DFT results

According to r2SCAN+rVV10, a full inhibitor layer of p-toluidine (bound by toluidine → C7H8N* + ½ H2) on bare Cu(111) surface (1.48 nm² cell, 4.0 molecules per nm²) has a mean d_N-Cu at the adsorbate-surface interface of 2.02 Å, a mean Bader charge summed over the atoms of a molecule's largest adsorbed fragment of -0.50 e and a supercell dipole moment change from the uninhibited surface, positive when the positive end points to the vacuum of 1.31 e Å.